Calculated properties

Crystal; Space group; Method; Lattice parameter along the a axis [Å]; c [Å]; Density [g/cc]; Mean NN distance [Å]; Shortest center-to-vertex distance in the Ga coordination polyhedron [Å]; d_max from Ga to its first coordination shell [Å]
YGaN2; P-4m2; DFT (PBEsol); 3.458; 4.832; 5.363; 2.065; 2.016; 2.016